{"formula": "Sm4EuNi3C", "sg": "Cmcm, #63", "xc": "r²SCAN", "atomic volume [Å3/atom]": 22.9}
{"formula": "ZnCO3·5H2O", "sg": "P1, #1", "xc": "r²SCAN+rVV10", "atomic volume [Å3/atom]": 8.2}
{"formula": "BiPa2S6", "sg": "P-1", "xc": "r²SCAN+rVV10", "atomic volume [Å3/atom]": 21.4}
{"formula": "HfFe3As4", "sg": "P-3m1", "xc": "r²SCAN+rVV10", "atomic volume [Å3/atom]": 16.2}